Computed values

Formula	Symmetry	System	Functional	Result
MgPdGa	I4mm	-	WC	density of states within about 0.2 eV of the Fermi energy 0.282 states/eV per atom; average Fermi velocity 8.778 10⁵ m/s
monoclinic Ca2N2S	No. 15	-	TM	density of states within about 0.2 eV of the Fermi energy 0.491 states/eV per atom
RhPd4Ni4	-	film, in (100) orientation,, about 8 Å thick (on the ordered crystal's own axes)	r²SCAN	density of states within about 0.2 eV of the Fermi energy 0.772 states/eV per atom; spin polarization P close to the Fermi level -63.51 %; largest atomic spin magnetic moment 1.075 Bohr magnetons
monoclinic NiTa2Se6	No. 12	two-dimensional structure, 2 layers	r2SCAN+D3(BJ)	density of states within about 0.2 eV of the Fermi energy 0.167 states/eV per atom